Calculated properties

grain-boundary P in bcc W, S3 (112)[1-10] symmetric tilt boundary, W-site substitution at the site of greatest compression, GB area per solute 0.74 nm² | DFT-r2SCAN (remark: this method missed its lab check) | solute binding energy relative to a substitutional site in bulk W, negative if bound: -0.04 eV